With r²SCAN+rVV10 shifted to the HSE06 gap, we obtain for MgSe2 [P63/mmc] a theoretical onset–gap separation (E_onset − E_gap) of 0.16 eV, a direct absorption edge (α = 10 μm⁻¹) of 2.38 eV, a direct-transition absorption coefficient α(589 nm) of 6.8 per μm and an ideal solar conversion efficiency of a 0.5 micron thick PV cell without phonon-assisted absorption of 20.0 %.

With r²SCAN+U, we obtain for spinel CdCr2O4 [Fd-3m] a μ_Cr of 2.49 μB.

Calculations on V2MoAl [P4/mmm] with r2SCAN yield a number of electrons in occupied 3d states per V atom of 3.9, a centroid of the occupied V 3d PDOS (E_F = 0) of -1.90 eV, a number of electrons in occupied 4d states per Mo atom of 5.4, a centroid of the occupied Mo 4d PDOS (E_F = 0) of -2.54 eV, a number of electrons in occupied 3p states per Al atom of 2.5 and a centroid of the occupied Al 3p PDOS (E_F = 0) of -3.12 eV.

With r2SCAN, we obtain for DyOsB4 [Pbam] a bulk elastic modulus of 248 GPa.

With r²SCAN with spin–orbit coupling, we obtain for K2MgRuH6 [P-3m1] an electronic band gap at the r2SCAN+SOC level of 2.50 eV.

Calculations on Eu5Cr2O12 [C2/m] with r2SCAN yield a μ_Cr of 1.37 μB.

With HSE06, we obtain for Cs2Pd3S4 [P6_3/mmc] a theoretical minimum direct energy gap of 2.53 eV and a theoretical energy gap including spin-orbit interaction of 2.33 eV.

Calculations on La3GaN [Imma] with r²SCAN+rVV10 yield a ħω_p of 3.30 eV, a Fermi velocity v_F (rms) of 4.85 ×10⁵ m/s, a ρ_0λ product of 22.2 ×10⁻¹⁶ Ω m², a plasma frequency along the direction where it is lowest of 3.25 eV, a largest principal plasma frequency of 3.35 eV and a product of resistivity and electron mean free path along the most favourable axis of 21.8 ×10⁻¹⁶ Ω m².